r²SCAN+rVV10 gives Nb5Te2 in I4/mmm a ΔEf of -0.3 eV atom⁻¹.

r²SCAN+rVV10 predicts that B1 GaN has a calculated VBM–CBM gap of 1.1 eV. Measurements on GaN (wurtzite, P63mc) find a band gap of 3.39 eV (298 K).

DFT-r2SCAN gives Sc2GeSe in R-3m an incompressibility of 80 GPa.

RPBE gives the Ni4Pb3Sn (001) surface in Pmmn a RPBE-calculated hydrogen adsorption energy ΔE_H* of -0.38 eV, a DFT-RPBE OH adsorption energy of 0.31 eV and a ΔE_H* − ΔE_OH* from RPBE of -0.69 eV.

r²SCAN+rVV10 predicts that InAlO3 in P63/mmc has a density of 5.84 g/cm³, an E_compound − E_competing phases of 33 meV atom⁻¹ and a cohesive energy of 5.58 eV atom⁻¹.

DFT-HSE06 predicts that Bi15PtV16O64 in I-4m2 has a calculated VBM–CBM gap of 2.1 eV.

DFT-PBEsol predicts that MnP-type MoAs has a volume of 16 Å^3/atom.

DFT-r2SCAN gives palmierite-type Ba3V2O8 an incompressibility of 79 GPa.